First-principles data

According to DFT-LDA, CaH$_{4}$O$_{2}$Br$_{2}$ [C2/m] has a hole mass (harmonic mean over directions) of 1.487 m_e. At the r²SCAN level, ScTaTiFe3 [I4/mmm] shows a formation energy of -0.1 eV/atom. At the OFR2 level, Ti2Co3Al [Cmmm] (remark: doubtful: it includes the strain energy of another functional's geometry) shows a formation energy of -0.5 eV/atom. At the optB88-vdW level, tungsten digermanide [I4/mmm] (+1% strain applied along the [110] axis) shows a volume of 16 Å³/atom.